| Crystal | Symmetry | Theory | Spectral width of the indefinite-permittivity range [eV] | ⟨ε_2^inter⟩ (800–2500 nm) |
|---|---|---|---|---|
| Y2Au4Zn3Al | No. 115 | r2SCAN | 0.00 | 51 |
| La4Co2Cu | No. 63 | r2SCAN | 0.00 | 48 |
| La2InSe | No. 63 | r2SCAN+rVV10 | 0.00 | 25 |
| La2TiPd3Ge4 | No. 115 | r2SCAN | 0.00 | 28 |
| Nb5Si2P | No. 140 | r2SCAN | 0.00 | 43 |
| BaYIn2 | No. 123 | r2SCAN | 0.00 | 18 |
| Ti3V2Mo3 | Immm | r2SCAN | 0.00 | 54 |
| LiMn3S4F2 | No. 164 | r2SCAN+rVV10 | 0.08 | 5.5 |
| La2Ag4Zn3Ga | No. 115 | r2SCAN | 0.00 | 50 |
| MgPtSn2 | No. 11 | r2SCAN | 0.00 | 42 |
| SrLaSe2 | No. 166 | r2SCAN+rVV10 | 0.00 | 3.1 |
| TbNiZn | No. 189 | r2SCAN | 0.00 | 44 |
| Zr4SnSe8 | No. 166 | r2SCAN+rVV10 | 0.72 | 1.7 |
| Y2Ni3P | No. 69 | r2SCAN | 0.00 | 50 |
| Y6As3PS2 | No. 12 | r2SCAN | 0.00 | 0.95 |
| SrIr2PdGa4 | No. 166 | r2SCAN | 0.00 | 28 |
| SrIrAgGe | No. 129 | r2SCAN | 0.00 | 16 |
| Sc4SnC2Te | P-6m2 | r2SCAN | 0.36 | 16 |
| Pd7SbP2 | No. 139 | r2SCAN | 0.00 | 40 |
| Ni6Cu5Si | Cmmm | r2SCAN | 0.00 | 46 |
| Tm2Pd2Pb | P4/mbm | r2SCAN | 0.00 | 35 |
| Sc3Se4 | No. 65 | r2SCAN | 0.03 | 0.61 |
| Rh5Ir2Pt | No. 139 | r2SCAN | 0.00 | 77 |
| LaCu10Ag | No. 47 | r2SCAN | 0.00 | 54 |
| ScMg2Sn2 | No. 63 | r2SCAN | 0.00 | 48 |
| Ca2ZnAl | No. 123 | r2SCAN | 0.00 | 22 |
| Ca2AgIn8 | No. 123 | r2SCAN | 0.00 | 61 |
| LaRhGeF | No. 129 | r2SCAN | 0.22 | 11 |
| La4Ni2Ga5 | No. 10 | r2SCAN | 0.00 | 41 |
| HfCuAu2 | No. 59 | r2SCAN | 0.00 | 30 |
| Pd3InSn2 | No. 63 | r2SCAN | 0.17 | 29 |
| Ca2LaRh9 | No. 166 | r2SCAN | 0.00 | 60 |